gaseous BH3(OH2)⁺, doublet, cation of: aquatrihydridoboron
functional: ωB97X-D3(BJ)
max. Hirshfeld spin on one terminal H atom at the central B: 0.25
Hirshfeld spin population on the aqua ligand: 0.08